Simulation summary

## AsCaFRu (1 0 0) in P4/nmm, 4.0-Å-thick slab
HSE06 results
ionization energy: 4.31 eV

## SSe7TaW3 in Pm, neutral V(Se) (site 2 of 7), 24 atoms/cell
GFN1-xTB (tight binding) results
D(E) averaged from about 0.4 eV below to about 0.4 eV above E_F: 0.154 states/eV per atom

## tetragonal AgCl2Cs (1 0 0), 12.4-Å-thick slab
r²SCAN+D4 results
ionization energy: 5.41 eV

## palladium telluride (Pd3Te8) in R-3
WC results
D(E) averaged from about 0.4 eV below to about 0.4 eV above E_F: 0.521 states/eV per atom

## gallium tin iodide (Ga2SnI6) in R3
r²SCAN+D3(BJ) results
V/N: 40.6 Å³ per atom

## intermetallic Mg4AuZn3 in R-3m, Pd(Au), on 1 of 4 sublattice sites
HSE06 results
D(E) averaged from about 0.4 eV below to about 0.4 eV above E_F: 0.271 states/eV per atom

## La2FeAlO6 in I4/m, Cd substituting for Fe, 1 in 4
AM05 results
remark: not the ground state
total magnetization of the cell: 14 Bohr magnetons
largest local magnetic moment (spin contribution): 3.931 Bohr magnetons

## yttrium nickel selenide (Y5NiSe4) in I4/m, (1 1 0) surface plane, 12.6-Å-thick slab
HSE06 results
remark: doubtful: it includes the strain energy of another functional's geometry
γ_surf: 0.69 J/m²

## intermetallic NbRu3 (1 0 0) in I4/mmm, 7.7-Å-thick slab
HSE06 results
D(E) averaged from about 0.2 eV below to about 0.2 eV above E_F: 0.745 states/eV per atom

## Ba2FeTaO6 in Fm-3m, Ni substituting for Fe, 1 in 4
r2SCAN results
remark: not the ground state
unit-cell edge length a: 8.096 Å
change in average atomic volume: -0.738 %

## calcium zirconium titanium oxide (CaZrTi2O7) in C2
HSE06 results
computed maximum gap around the Fermi energy: 5.477 eV
computed energy gap between occupied and unoccupied states: 5.477 eV

## intermetallic Sc4IrBi2 in I4/mcm
r2SCAN results
D(E) averaged from about 0.4 eV below to about 0.4 eV above E_F: 0.652 states/eV per atom

## intermetallic FeNiZn2 in P4/mmm
r2SCAN results
unit-cell edge length a: 2.613 Å
lattice parameter c: 7.098 Å

## intermetallic TaNbWAl9 in Fmm2, Zn(Al) (next to 8 Al, 2 Nb, 1 Ta and 1 W), on 1 of 27 sublattice sites
HSE06 results
D(E) averaged from about 0.4 eV below to about 0.4 eV above E_F: 0.199 states/eV per atom

## Ruddlesden-Popper Sr2TiO4 in I4/mmm, P substituting for O (next to 2 Ti), 1 in 20
PBEsol results
energy of substitution: 8.18 eV

## ordered AlAs0.6Sb0.4 (0 1 0) in Cm, 4.2-Å-thick slab
MS0 results
remark: doubtful: it includes the strain energy of another functional's geometry
γ_surf: 0.63 J/m²